polar orthorhombic (Pca21) HfO2 with Al on 6.25% of the cation sites, Gd on 6.25% of the cation sites and compensating vacancies on 3.12% of the O sites, stress-free, one quasi-random Hf28Al2Gd2O62 cell, single domain, axis 1 the long one and 3 along the polarization as counted from fluorite by r²SCAN+rVV10 (remark: the polar phase is strongly distorted) -> frozen-ion elastic constant C33 466 GPa
polar orthorhombic (Pca21) Hf0.25Zr0.75O2 with Sc on 12.5% of the cation sites and compensating vacancies on 3.12% of the O sites, stress-free, one quasi-random Zr21Hf7Sc4O62 cell, single domain, axis 1 the long one and 3 along the polarization as counted from fluorite by r²SCAN+rVV10 -> frozen-ion elastic constant C33 438 GPa